crystal & case & method & remark & lower bound on log10 of the ratio of uptake rates, Co(0001) to SiO$_{2}$, at 150 °C & lower bound on log10 of the ratio of uptake rates, Co(0001) to SiO$_{2}$, at 250 °C & lower bound on log10 of the ratio of uptake rates, Co(0001) to SiO$_{2}$, at 350 °C & upper limit of the log10 uptake-rate ratio Co(0001)/SiO$_{2}$ at 150 °C & upper limit of the log10 uptake-rate ratio Co(0001)/SiO$_{2}$ at 250 °C & upper limit of the log10 uptake-rate ratio Co(0001)/SiO$_{2}$ at 350 °C \\
\hline
bare Co(0001) surface relative to amorphous SiO$_{2}$ with 4.1 OH nm⁻² & initial uptake of HfCl4 after the inhibitor acetylacetone (enol) (100 Pa; a full layer wherever it stays), partial pressure of the precursor: 10 Pa & transition-state theory on rev-vdW-DF2//r2SCAN+rVV10 (no better than guessing on published processes) & this method missed its lab check on sticking probabilities; first steps on ideal surfaces, not a film's selectivity; one patch of a glass that a learned potential made; the limits are for a further step that takes 1 s or no time; the slab has a lower form; this approach missed its lab check on selectivity; uptake on Co(0001) is rough & -7.5 & -8.8 & -9.4 & 0.0 & 0.4 & 0.7 \\